First-principles data

| compound | space group | system | theory | result |
|---|---|---|---|---|
| ordered LiHf₀.₅Zr₁.₅N₃ | Cm | under 2 GPa | LDA | calculated minimum direct energy gap 1.821 eV |
| SbSeCl | P63mc | - | r2SCAN+D4 | calculated minimum direct energy gap 1.168 eV |
| C₂₄H₁₂F₆ | P1̄ | - | DD-RSH-CAM | calculated minimum direct energy gap 3.538 eV |
| cesium lead zinc sulfide (Cs₂PbZn₂S₄) | C2/m | (001) in-plane biaxial strain of +1.6% | revPBE0 | calculated minimum direct energy gap 3.298 eV; optical transition energy (median) 7.022 eV |